Calculated properties

* S1 Se5 Sn2 Zr1 (P3m1), aluminum-for-tin substitution (AlSn) (site 2 of 2), 1 in 8: PBE+D3(BJ) (remark: doubtful) net spin moment of the cell 0.298 μB, largest spin moment on one atom 0.018 μB
* willemite-II Si3N4, carbon-for-nitrogen substitution (CN), 12.5% C: DFT (LDA) (remark: doubtful) net spin moment of the cell 0.200 μB, largest spin moment on one atom 0.153 μB
* Cd1 Mg3 Se1 Te3 (Pmm2), indium-for-magnesium substitution (InMg) (next to 1 Se and 3 Te), 1 in 12: r2SCAN0 (remark: doubtful) net spin moment of the cell 1 μB
* Ba2 O6 Ti1 Zr1 (Fm-3m), neutral vacant oxygen site (VO), 30-atom cell: DFT (r2SCAN) (remark: doubtful: the moment doesn't fit the electron count, so bands are partly filled on this k-mesh) net spin moment of the cell 1.673 μB, largest spin moment on one atom 0.501 μB
* As1 Li2 P1 Zn2 (R3m), neutral vacant lithium site (VLi) (10-fold site), under +1.2% of biaxial strain in the (0001) plane ({111} on the underlying cubic axes), 24-atom cell: hybrid DFT (HSE06) (remark: doubtful) net spin moment of the cell 0.250 μB, largest spin moment on one atom 0.048 μB
* Cl1 Cs1 (Cmmm), sulfur-for-chlorine substitution (SCl), under -3% of biaxial strain in the (110) plane, 12.5% S: DFT (LDA) net spin moment of the cell 1 μB, largest spin moment on one atom 0.470 μB
* Ga1 In3 Se4 (P3m1), phosphorus-for-selenium substitution (PSe) (site 1 of 4), 1 in 16: PBE+D3 (remark: doubtful) net spin moment of the cell 0.164 μB, largest spin moment on one atom 0.042 μB
* Al2 Ga4 N3 P3 (P3m1), cadmium-for-gallium substitution (CdGa) (site 1 of 4), 1 in 12: DFT (r2SCAN) (remark: doubtful) net spin moment of the cell 0.036 μB, largest spin moment on one atom 0.006 μB